AuCuRb2Br6 in C2/m | HSE06 | calculated lowest direct bandgap 1.63 eV | calculated E_gap with SO coupling 1.61 eV | density 4.27 g/cm^3